r2SCAN meta-GGA run on PdCa2SrO5 (Immm, #71) finished: me* along a = 0.12 m₀, me* along c = 1.6 m₀, electron effective mass along b = 1.7 m₀
r2SCAN+rVV10 run on Rb2PbO2 (P-1) finished: avg. Bader charge (Rb) = 0.81 e, avg. Bader charge (Pb) = 0.99 e, avg. Bader charge (O) = -1.30 e
r2SCAN+rVV10 run on AlSCl7 (Pc, #7) finished: calculated minimum direct energy gap = 3.14 eV
r2SCAN+rVV10 run on AgSr3N (Pm-3m, #221) finished: occupation n_4d per Ag atom = 9.9, occupied Ag 4d band center relative to the Fermi level = -4.70 eV, occupation n_2p per N atom = 4.9, occupied N 2p band center relative to the Fermi level = -1.62 eV
r2SCAN+rVV10 run on MgBaS2 (Pmmn, #59) finished: effective hole mass parallel to b = 0.57 m₀, mh* along a = 1.0 m₀, effective hole mass along the crystallographic c axis = 1.2 m₀
r2SCAN meta-GGA run on Ba3Ga2Ge4 (C2/m) finished: ΔHf = -0.6 eV per atom
r2SCAN meta-GGA run on Y2Rh2Sn (C2/c) finished: unscreened Drude plasma frequency ħω_p = 2.94 eV, minimum unscreened plasma energy over polarizations = 2.24 eV, lowest plasmon energy ħω_pl = 13.05 eV, solar absorptance at zero transmittance = 44 %, T_lum (film thickness 10 nm) = 27 %, bandwidth of hyperbolic dispersion = 0.00 eV
r2SCAN meta-GGA run on Al6WTa (P4/mmm, #123) finished: density of states at the Fermi level with spin-orbit coupling = 0.41 per eV per atom, cohesive energy with SOC = 4.82 eV per atom